{"formula": "AgGaSeTe", "sg": "I212121", "xc": "PET-OMAD-S (machine-learned potential)", "remark": "without LO-TO splitting", "top optical phonon [cm-1]": 219}